Calculated properties

[scalar-relativistic LDA] two-atom system of uncharged Sc and Re in free space, lowest electronic state found, head-on collision, by centre-of-mass energy (remark: not checked against measurements; lacks spin-orbit coupling, which matters here): minimum approach distance at an energy of 1 eV = 1.583 angstrom, minimum approach distance at an energy of 3 eV = 1.531 angstrom, minimum approach distance at an energy of 10 eV = 1.419 angstrom, minimum approach distance at an energy of 30 eV = 1.262 angstrom, minimum approach distance at an energy of 100 eV = 1.045 angstrom
[scalar-relativistic ωB97M-V] two-atom system of uncharged Sn and Lu in free space, lowest electronic state found, head-on collision, by centre-of-mass energy (remark: not checked against measurements): minimum approach distance at an energy of 1000 eV = 0.731 angstrom, minimum approach distance at an energy of 3000 eV = 0.538 angstrom
[scalar-relativistic MP2] two-atom system of uncharged O and Co in free space, lowest electronic state found, head-on collision, by centre-of-mass energy (remark: not checked against measurements): minimum approach distance at an energy of 1 eV = 1.235 angstrom, minimum approach distance at an energy of 3 eV = 1.180 angstrom, minimum approach distance at an energy of 10 eV = 1.080 angstrom, minimum approach distance at an energy of 30 eV = 0.927 angstrom, minimum approach distance at an energy of 100 eV = 0.722 angstrom, minimum approach distance at an energy of 300 eV = 0.548 angstrom
[scalar-relativistic LDA] two-atom system of uncharged Ti and Br in free space, lowest electronic state found, head-on collision, by centre-of-mass energy (remark: not checked against measurements): minimum approach distance at an energy of 1 eV = 1.701 angstrom, minimum approach distance at an energy of 3 eV = 1.642 angstrom, minimum approach distance at an energy of 10 eV = 1.504 angstrom, minimum approach distance at an energy of 30 eV = 1.304 angstrom, minimum approach distance at an energy of 100 eV = 1.035 angstrom, minimum approach distance at an energy of 300 eV = 0.790 angstrom
[scalar-relativistic Hartree-Fock] two-atom system of uncharged He and Au in free space, lowest electronic state found, head-on collision, by centre-of-mass energy (remark: not checked against measurements): minimum approach distance at an energy of 1 eV = 1.856 angstrom, minimum approach distance at an energy of 3 eV = 1.471 angstrom, minimum approach distance at an energy of 10 eV = 1.161 angstrom, minimum approach distance at an energy of 30 eV = 0.919 angstrom, minimum approach distance at an energy of 100 eV = 0.673 angstrom, minimum approach distance at an energy of 300 eV = 0.4805 angstrom
[scalar-relativistic Hartree-Fock] two-atom system of uncharged Be and Mn in free space, lowest electronic state found, head-on collision, by centre-of-mass energy (remark: not checked against measurements): minimum approach distance at an energy of 1000 eV = 0.2883 angstrom, minimum approach distance at an energy of 3000 eV = 0.1711 angstrom
[scalar-relativistic LDA] two-atom system of uncharged Ne and Cl in free space, lowest electronic state found, head-on collision, by centre-of-mass energy (remark: not checked against measurements): minimum approach distance at an energy of 1 eV = 1.872 angstrom, minimum approach distance at an energy of 3 eV = 1.640 angstrom, minimum approach distance at an energy of 10 eV = 1.337 angstrom, minimum approach distance at an energy of 30 eV = 1.039 angstrom, minimum approach distance at an energy of 100 eV = 0.779 angstrom, minimum approach distance at an energy of 300 eV = 0.580 angstrom
[scalar-relativistic PBE0] two-atom system of uncharged Y and Ir in free space, lowest electronic state found, head-on collision, by centre-of-mass energy (remark: not checked against measurements): minimum approach distance at an energy of 300 eV = 0.946 angstrom, minimum approach distance at an energy of 1000 eV = 0.711 angstrom, minimum approach distance at an energy of 3000 eV = 0.521 angstrom